DFT results

TiWNi4 (C2/m), +2% biaxial strain in the (010) plane by GGA-PBEsol -> theoretical band gap 0.00 eV
tetragonal rutile SnO2, (001) plane strained biaxially by +2% by HSEsol -> theoretical smallest direct gap 2.085 eV [expt.: SnO2 (P42/mnm): band gap = 3.6 eV (n-type)]
ordered W0.5Mo0.5S0.75Te1.25 (Pm) by PET-MAD-S 1.6+D3(BJ) (machine-learned potential) (remark: without LO-TO splitting) -> highest optical phonon frequency at Γ 376 cm⁻¹
SnBiSbTe4, isolated sheet, biaxial in-plane strain ε = +3% by PBE0@PBE -> theoretical smallest direct gap 1.537 eV
Tm9Ni7Zn12In2 (Fm-3m) by GGA-PBE -> mean atomic volume 18.9 A^3/atom
L10 NiFe (P4/mmm) by EAM (force field) (remark: without LO-TO splitting) -> highest optical phonon frequency at Γ 511 cm⁻¹
BiSb3Se4Te2, isolated sheet, biaxial in-plane strain ε = +0.8% by GGA-PBEsol -> IP 5.68 eV
SbB2N3 (Cm) by MACE-MPA-0 (machine-learned potential) -> formation energy -0.54 eV/atom